formula & functional & remark & result \\
\hline
(213) twin boundary of NiSi in its MnP-type structure & r²SCAN & - & distance from the center of the largest interstitial hole to the nearest nucleus 1.95 Å \\
asymmetric 21.8° grain boundary (1 -5 3)/(1 -17 5) (Σ21) in fcc Al & r²SCAN & - & maximum interstitial hole radius, hole centre to nearest atom centre 2.25 Å \\
(101) twin grain boundary in monoclinic ZrO2 & r²SCAN & a lower structure may exist & distance from the center of the largest interstitial hole to the nearest nucleus 2.11 Å \\
(401)/[010] symmetric tilt GB of rutile TiO2 & r²SCAN & may depend on the cell's size; a lower structure may exist; the boundary is a wide layer & distance from the center of the largest interstitial hole to the nearest nucleus 2.37 Å \\
(10-15)[1-210] symmetric tilt grain boundary in hcp Os & r²SCAN & - & distance from the center of the largest interstitial hole to the nearest nucleus 2.14 Å \\
the Σ35 (513)[11-2] symmetric tilt grain boundary in CsCl-type NiAl & r²SCAN & - & distance from the center of the largest interstitial hole to the nearest nucleus 2.06 Å \\
the asymmetric 50.1° grain boundary (2 -3 0)/(-2 8 -7) (Σ39) in fluorite NiSi2 & r²SCAN & a lower structure may exist; may depend on the cell's size & maximum interstitial hole radius, hole centre to nearest atom centre 2.54 Å \\
(22-49)[1-100] symmetric tilt grain boundary in hcp Ru & r²SCAN & - & distance from the center of the largest interstitial hole to the nearest nucleus 2.23 Å \\
stacking fault on (1 1 0) with displacement vector 1/4[1 -1 1] in C11b MoSi2 & r²SCAN & - & maximum interstitial hole radius, hole centre to nearest atom centre 1.74 Å \\
(30-32)[1-210] symmetric tilt grain boundary in AlB2-type TiB2 & r²SCAN & - & distance from the center of the largest interstitial hole to the nearest nucleus 1.81 Å \\
Σ11 (113)[1-10] symmetric tilt grain boundary in diamond-cubic Ge & r²SCAN & - & distance from the center of the largest interstitial hole to the nearest nucleus 3.23 Å \\
(111)[1-10] symmetric tilt grain boundary in WSi2 with the C11b structure & r²SCAN & - & distance from the center of the largest interstitial hole to the nearest nucleus 2.23 Å \\
the Σ19 (331)[1-10] symmetric tilt grain boundary in fcc Ir & r²SCAN & - & distance from the center of the largest interstitial hole to the nearest nucleus 2.14 Å \\
the Σ13 (320)[001] symmetric tilt grain boundary in fcc Au & r²SCAN & - & distance from the center of the largest interstitial hole to the nearest nucleus 2.25 Å \\
Σ11 (110) twist grain boundary in bcc Ta & r²SCAN & - & distance from the center of the largest interstitial hole to the nearest nucleus 2.10 Å \\
asymmetric 61° (-5 5 -2)/(-1 1 1) GB in θ-phase CuAl2 & r²SCAN & - & maximum interstitial hole radius, hole centre to nearest atom centre 2.18 Å \\